DFT results

We ran r2SCAN on Hf3ZrC3As (space group Pmmm) and found that its ρ_calc is 10.64 g/cm^3, its nearest-neighbor distance averaged over all atoms is 2.353 angstrom, its unit-cell parameter a is 3.376 angstrom, its cell length b is 4.914 angstrom, its c-axis length is 6.941 angstrom and its average distance from the As site to its 6 nearest neighbors is 2.548 angstrom. We ran rev-vdW-DF2 on SnGe3Se4 (space group Pm) (under biaxial strain of +3% in the (001) plane) and found that its V/N is 25.6 A^3/atom.